DFT results

DFT (LDA) run on YBaCuFeO5 [P4mm], -1.5% uniaxial strain along [001] finished: calculated bandgap energy = 0.0 eV
PET-OMat-S (machine-learned potential) run on AuCoIn2 [Cmmm], biaxial ε∥ = +1%, (100) plane finished: ΔE vs. the undeformed cell = 1.325 meV/atom, average in-plane stress (tensile positive) = 1.008 GPa
DFT-PBE run on As2In6P3Sb [P31m], biaxial ε∥ = +2%, (0001) plane finished: strain along the (0001) plane normal = -0.977 %
DFT-HSE06 run on SnTe, sheet finished: IP = 4.1 eV
PW91 run on F6K5Li [P-3m1] finished: E_f = -2.9 eV atom⁻¹
MACE-MPA-0 (machine-learned potential) run on BaPbHf2O6 [Amm2] finished: lowest Γ-point phonon frequency excluding acoustic modes (imaginary reported as negative) = -28.21 1/cm
PET-OMat-S (machine-learned potential) run on HfAlC2 [P4/mmm] finished: atomic volume = 11 Å^3/atom
DFT-PBE run on Al7As6P [Imm2], biaxial ε∥ = -0.5%, (001) plane finished: atomic volume = 23 Å^3/atom